Computed values

Compound; Space group; measured; Theory; Cohesive energy [eV per atom]
cotunnite-type SnCl2; Pnma; cohesive energy 870.6 kJ/mol (standard enthalpy of atomisation at 298 K); DFT-r2SCAN; 3.09
CrB-type SiY; -; -; r2SCAN+rVV10; 5.50
B2 ZrRu; Pm-3m; -; r2SCAN+rVV10; 7.05
rock-salt BrLi; Fm-3m; cohesive energy 3.23 eV per atom (NaCl type); r2SCAN+rVV10; 3.29
CdSe4SnTl2; I-42m; -; DFT-r2SCAN; 2.89
BaMn2P2; I4/mmm; -; r2SCAN+rVV10; 4.31
rock-salt PbS; -; cohesive energy 570 kJ/mol (heats of formation); DFT-r2SCAN; 3.54
BaV2O6·H2O; P212121; -; r2SCAN+rVV10; 5.49